Formula & Symmetry & System & Functional & Remark & Result \\
\hline
monoclinic AlGa$_2$Li$_3$O$_6$ & C2/m, monoclinic & - & GW (G0W0@PBEsol) & - & theoretical widest gap near the Fermi level 6.869 eV; theoretical gap between filled and empty levels 6.869 eV \\
AlB2-type B$_2$Yb & - & oxygen incorporated on the boron sublattice (O$_{B}$), 1/36 substitution & MS-PBEl & doubtful: it includes the strain energy of another functional's geometry & substitution energy -3.5 eV \\
RbCl2 & I4/mmm & S substituting for Cl (6-fold site), 1 in 20 & r²SCAN & - & theoretical widest gap near the Fermi level 1.236 eV; theoretical gap between filled and empty levels 0.255 eV \\
orthorhombic BiCa$_2$MgSb(0 1 0) surface & Cmc2$_1$, orthorhombic & slab thickness = 8.7 Å & N12-SX & - & theoretical smallest direct gap 0.902 eV \\
orthorhombic Ge$_2$Pt(1 1 0) surface & Pnnm, orthorhombic & slab thickness = 8.5 Å & WC & - & density of states within about 0.4 eV of the Fermi level 0.362 states/eV per atom \\
NiAl2O4 & I41/amd & As substituting for Al, 1 in 8 & PBEsol & - & density of states within about 0.4 eV of the Fermi level 0.430 states/eV per atom; spin polarisation near the Fermi level -86.32 %; net spin moment of the cell 7.93 μB; largest spin moment on one atom 1.498 μB \\
Ir2Pt & I4/mmm & (100) surface, 9.6 Å film & MS-B86bl & - & work function 4.9 eV \\
orthorhombic CuNi$_2$Pd$_2$ & Cmcm, orthorhombic & - & EAM (force field) & - & shear modulus (Hill average) 42.32 GPa; Young's modulus (Hill average) 115.4 GPa; highest zone-centre vibration of the computed cell 252.4 cm⁻¹; energy of mixing from Pd4Cu and Ni4Cu in the I4/mmm structure 44.49 meV/atom; Poisson's ratio (Hill average) 0.364; longitudinal speed of sound in a polycrystal 4.417 km/s \\
tetragonal FrLiPo$_2$Zn & I$\bar{4}$m2, tetragonal & antimony incorporated on the polonium sublattice (Sb$_{Po}$), 1/10 substitution & r²SCAN & - & substitution energy 1.4 eV \\
rhombohedral ordered PtTe$_{0.125}$Se$_{0.875}$ & R3m, rhombohedral & - & rev-vdW-DF2 & - & density of states within about 0.4 eV of the Fermi level 0.517 states/eV per atom; energy of mixing from PtTe and PtSe in the R-3m structure -0.168 meV/atom \\
monoclinic BiIn$_3$S$_6$(0 1 0) surface & P2$_1$/m, monoclinic & slab thickness = 7.7 Å & r²SCAN & - & ionization potential 6.3 eV \\
trigonal Pd$_2$Y$_3$Zn(10$\bar{1}$0) surface & P$\bar{3}$m1, trigonal & slab thickness = 8.5 Å & r2SCAN+rVV10 & - & density of states within about 0.2 eV of the Fermi level 0.642 states/eV per atom \\
chalcopyrite CdSnAs2 & I-42d & Se substituting for Cd, 1 in 8 & PBEsol & doubtful & net spin moment of the cell 0.250 μB; largest spin moment on one atom 0.039 μB \\
tetragonal ordered Sr$_{1.5}$Ca$_{0.5}$Zn(1 1 0) surface & P4/mmm, tetragonal & slab thickness = 5.5 Å & HSE06 & doubtful & density of states within about 0.2 eV of the Fermi level 0.734 states/eV per atom \\
tetragonal Cu$_2$FeRh & I$\bar{4}$m2, tetragonal & - & PBEsol & - & volume 12 Å³ per atom \\
Cs3PS3 & R3m & neutral Li interstitial, 56-atom cell & HSE06 & - & largest shift of a host atom 0.888 Å \\
MgCd2Cl6 & C2/m & sheet, 1 layer & LDA & doubtful: it includes the strain energy of another functional's geometry & energy of formation -1.5 eV per atom \\
triclinic ordered InTe$_{0.5}$S$_{2.5}$ & P1, triclinic & - & TASK & doubtful & hole mass (harmonic mean over directions) 3.284 m_e \\
cubic MoNbTaW(1 1 0) surface & F$\bar{4}$3m, cubic & slab thickness = 4.5 Å & PBEsol & - & density of states within about 0.2 eV of the Fermi level 1.396 states/eV per atom \\
tetragonal As$_4$BeGe$_2$Zn(1 0 0) surface & I$\bar{4}$, tetragonal & slab thickness = 13.8 Å & HISS & - & electron affinity 4.1 eV \\
hexagonal CuIn$_3$La$_3$Pt$_2$(10$\bar{1}$0) surface & P$\bar{6}$2m, hexagonal & slab thickness = 6.7 Å & HISS & - & work function 2.6 eV \\
rhombohedral In$_4$MgSe$_8$Sn & R3m, rhombohedral & neutral indium vacancy defect (Vac$_{In}$) (6-fold site), 28-atom host supercell & TM & - & density of states within about 0.4 eV of the Fermi level 0.145 states/eV per atom \\
orthorhombic As$_3$Ga$_3$In$_2$Sb$_2$(1 0 0) surface & Imm2, orthorhombic & slab thickness = 8.5 Å & r²SCAN & - & electron affinity 3.9 eV \\
Ga2BN3 & Imm2 & (100) surface, 4.4 Å film & HSE12s & - & theoretical band gap 2.4 eV \\